r2SCANh predicts that AgPtO2 [P2/m] has a calculated bandgap of 1.39 eV.
r²SCAN predicts that CaNi2Al5 [Immm] has a bulk modulus K of 90 GPa.
r2SCAN+rVV10 gives La3Mg7In4 [Immm] a weighted surface energy of the Wulff shape of 1.01 J/m², a Wulff area fraction of the main facet family of 19 %, a flatness of the minimum-surface-energy crystal shape of 1.054, a degree of elongation of the equilibrium particle shape of 1.07, a Wadell sphericity of the Wulff polyhedron of 0.96 and a nanoparticle formation energy (size 5 nm) of -0.163 eV per atom.
r²SCAN gives Ta$_2$Al [I4/mcm] a modulus of elasticity in shear of 117 GPa and a Young's modulus E of 292 GPa.